Simulation summary

Compound & Space group & Case & Method & Result \\
\hline
Sn2AsTe & R3m & Al substituting for As, 1 in 7 & HSE06 & D(E) averaged from about 0.4 eV below to about 0.4 eV above E$_F$ 0.349 states/eV per atom \\
ordered Si$_{0.5}$Ge$_{0.125}$Sn$_{0.375}$ & R3 & - & r2SCAN & D(E) averaged from about 0.4 eV below to about 0.4 eV above E$_F$ 0.244 states/eV per atom \\
Zr$_3$S$_2$Se$_3$Te & Cm & - & mBEEF & calculated minimum direct band gap 0.335 eV \\
Y$_2$CuZn$_4$Ga$_3$ & P$\bar{4}$m2 & - & HSE06 & calculated electronic band gap 0.00 eV \\
HfTi$_2$O & Cmmm & - & optB86b-vdW+U & D(E) averaged from about 0.2 eV below to about 0.2 eV above E$_F$ 0.510 states/eV per atom; avg. Fermi velocity v$_F$ 3.359 10⁵ m/s \\
MgZnS2 & P3m1 & (11-20) surface, 7.8 Å film & PBEsol & ionization energy 6.30 eV \\
CoPdNi$_5$(11$\bar{2}$0) surface & R3m & 6.3 Å thick & r2SCAN & vacuum work function 4.44 eV \\
PdNiSn & P2$_1$/m & - & BEEF-vdW & D(E) averaged from about 0.4 eV below to about 0.4 eV above E$_F$ 0.404 states/eV per atom \\